1. monoclinic Li3PTeSe3 (space group Cm, monoclinic), +1.5% biaxial strain parallel to (100): GGA-PBEsol (remark: without LO-TO splitting) top optical phonon 416 cm-1
2. orthorhombic La3YBi4 (space group Cmmm, orthorhombic), [100]–[001] shear strain: +6.75%: HSE (remark: without LO-TO splitting) top optical phonon 161 cm-1
3. FrNa4Br5 (space group Immm): PET-MAD-S 1.6 (machine-learned potential) (remark: without LO-TO splitting) top optical phonon 179 cm-1
4. LuGeS (space group P4/nmm): r²SCAN (remark: without LO-TO splitting) top optical phonon 283 cm-1